Calculated properties

WC run on InSc2AlO6 (indium scandium aluminum oxide) (Cm) (remark: doubtful) finished: hole effective mass mh* harmonically averaged over directions = 3.893 m0
PBEsol+D3 run on InGaAlAs3 (indium gallium aluminum arsenide) (Imm2) finished: hole effective mass mh* harmonically averaged over directions = 0.090 m0
r²SCAN run on MgZn5S3Te3 (P31m) finished: hole effective mass mh* harmonically averaged over directions = 0.353 m0, largest normal-mode wavenumber at the simulation cell's Brillouin-zone center = 367.8 cm-1, mixing enthalpy with respect to P3m1 Mg2STe and P3m1 Zn2STe = 36.72 meV/atom
r²SCAN run on GaBAs2 (P-4m2) finished: hole effective mass mh* harmonically averaged over directions = 0.172 m0
GGA-PBEsol run on Be2Zn3O5 (Imm2) (remark: doubtful) finished: hole effective mass mh* harmonically averaged over directions = 1.677 m0
GGA-PBEsol run on Cs3As2I9 (P-3m1) (remark: doubtful) finished: hole effective mass mh* harmonically averaged over directions = 0.712 m0
rev-vdW-DF2 run on Sb2OS2 (C2/m), atomically thin sheet, 1 layer (remark: doubtful) finished: hole effective mass mh* harmonically averaged over directions = 3.653 m0
PBE+D3(BJ) run on Sn3SSe5 (R3) finished: hole effective mass mh* harmonically averaged over directions = 0.551 m0
r²SCAN run on Ti4PdPt3Sn4 (P-43m) finished: hole effective mass mh* harmonically averaged over directions = 0.734 m0
r²SCAN run on Hf3S5Se (R3), atomically thin sheet, 3 layers finished: hole effective mass mh* harmonically averaged over directions = 0.273 m0
GFN1-xTB (tight binding) run on Cu6BrCl5 (P31m) finished: hole effective mass mh* harmonically averaged over directions = 2.606 m0, modulus of rigidity (Hill average) = 12.26 GPa, Young's modulus (Voigt–Reuss–Hill average) = 34.37 GPa, largest normal-mode wavenumber at the simulation cell's Brillouin-zone center = 252.4 cm-1, mixing enthalpy with respect to P63mc CuCl and P63mc CuBr = -2.463 meV/atom, VRH Poisson's ratio = 0.401
LDA run on monoclinic InSe finished: hole effective mass mh* harmonically averaged over directions = 0.275 m0 [experiment: InSe (hexagonal): hole mass = 0.5 m_e (in the basal plane)]
LAK run on ordered AlAs0.25P0.75 (P-43m) finished: hole effective mass mh* harmonically averaged over directions = 0.354 m0, modulus of rigidity (Hill average) = 54.09 GPa, Young's modulus (Voigt–Reuss–Hill average) = 134.2 GPa, largest normal-mode wavenumber at the simulation cell's Brillouin-zone center = 431.9 cm-1, mixing enthalpy with respect to F-43m AlP and F-43m AlAs = 7.644 meV/atom, VRH Poisson's ratio = 0.240
r²SCAN run on SnMoO5 (tin molybdenum oxide) (Pmc2_1) (remark: doubtful) finished: hole effective mass mh* harmonically averaged over directions = 4.323 m0
LDA run on PbV2O6 (lead vanadium oxide) (C2/m) (remark: doubtful) finished: hole effective mass mh* harmonically averaged over directions = 3.236 m0
BLYP run on MgGeCS (Pmm2) (remark: doubtful) finished: hole effective mass mh* harmonically averaged over directions = 0.807 m0